low-density amorphous InGaZnO4 (4.75 g/cm³), Zn atom (bonded to 4 O at 1.89 to 2.10 Å), pristine, quenched model 8 by HSE06 on r2SCAN geometries (remark: such values missed their lab check; a learned potential made the glass) → ⁶⁷Zn NQCC (C_Q) -22.1 MHz